[scalar-relativistic PBE0] neutral Mg atom interacting with a neutral S atom in vacuum, lowest electronic state found, head-on collision, vs. center-of-mass energy (remark: not checked against measurements): r_min at 1 eV = 1.673 Å, r_min at 3 eV = 1.585 Å, r_min at 10 eV = 1.399 Å, r_min at 30 eV = 1.136 Å, r_min at 100 eV = 0.825 Å, r_min at 300 eV = 0.601 Å